{"formula": "zircon-type ZrSiO4", "case": "H-F pair (H_i–F_O), charge -1, spin 1/2, about C1 symmetry, nucleus: Zr with 7 O at 2.19 to 2.35 Å and 1 F at 2.30 Å, with the most spin", "xc": "DFT-HSE06", "remark": "not checked against measurements", "⁹¹Zr quadrupole coupling constant C_Q [MHz]": -45.9, "η_Q": 0.63}
{"formula": "diamond cubic Si", "sg": "Fd-3m", "case": "Bi on Si's site next to a vacancy of Si, charge 0, spin 1/2, about Cs symmetry, nucleus: Si with 3 Si at 2.34 to 2.35 Å and 1 Bi at 2.71 Å, 4.52 Å from the atom with the most spin, mean of 2 alike", "xc": "r²SCAN on HSE06 geometries", "remark": "the ground state is unsure; may be spin-contaminated; the isotropic part lacks core polarization", "²⁹Si Fermi contact term [MHz]": -50.9, "²⁹Si anisotropic hyperfine parameter b (with A∥ = a + 2b) [MHz]": -11.2}
{"formula": "diamond (carbon)", "case": "H-Al pair (H_i–Al_C), net spin 0 μB at charge 0 and 1 μB at charge -1", "xc": "DD-r²SCAN", "remark": "the pair isn't bound at some charges; other motions may carry the capture; one vibration describes it poorly; the carrier changes its orbital on the way; from an extrapolated curve; such barriers missed their lab check, and real ones can be far lower", "Marcus barrier for valence-band hole capture by the -1 charge state [eV]": 0.43}
{"formula": "HfN (hafnium nitride)", "sg": "Fm-3m", "case": "unsupported (111) film with a thickness of 2.99 nm, made, 23 atomic layers, both faces Hf-terminated", "xc": "RPBE on rescaled r²SCAN geometries", "remark": "this method missed its lab check on elements' work functions", "Φ [eV]": 4.37}
{"formula": "RuAl(110) at zero adsorbate coverage", "case": "etch step CH3F(g) → CH (on 2 Al and 2 Ru) + F (on 1 Al) + 2 H (each on 1 Al and 2 Ru) (CH3F breaking its C-F bond), 1.00 nm² cell", "xc": "r²SCAN+rVV10", "remark": "other bonds change too; r2SCAN+rVV10's magnetism here may be an artefact; the saddle may be that of another motion", "zero-point energy correction to the activation barrier, relative to the adsorbed state [eV]": -0.17, "difference in zero-point vibrational energy between the transition state and the separated reactants [eV]": -0.14}
{"formula": "single Rh interstitial in silicon-rich amorphous SiN:H with 13% H content", "case": "charge +1, mean over cells", "xc": "DFT-r2SCAN", "remark": "the glass is a bond-switching model", "M_tot (migration transition state) [Bohr magnetons]": 0.0, "NN distance of Rh (migration transition state, TS) [Å]": 1.64, "saddle-point strain energy of the amorphous network during migration [eV]": 1.83}
{"formula": "amorphous indium-gallium oxide (2:1 In:Ga)", "case": "Ga atom (bonded to 4 O at 1.80 to 1.90 Å) (the higher in coupling of 2 such), defect-free, quenched sample 4", "xc": "DFT-r2SCAN", "remark": "such values missed their lab check; a learned potential made the glass", "nuclear quadrupole coupling constant C_Q of ⁷¹Ga [MHz]": 22.8, "asymmetry parameter η of the electric field gradient tensor": 0.87}
{"formula": "bulk BAs (F-43m) in which Ge substitutes for 3.12% of the B (N_Ge = 1.1×10²¹ cm⁻³)", "case": "periodic array of neutral dopants, at the undoped r2SCAN lattice, no spin-orbit coupling", "xc": "DFT-r2SCAN", "remark": "the same calculation in HSE06 missed its lab check", "computed shift in band-gap energy when the undoped host is given as many electrons, balanced by a uniform positive background charge [eV]": -0.010, "optical effective mass of the undoped host with the same number of electrons added in a jellium background [m0]": 0.372, "Drude plasma frequency of the pristine host with the same electron concentration and a uniform compensating background [eV]": 2.06}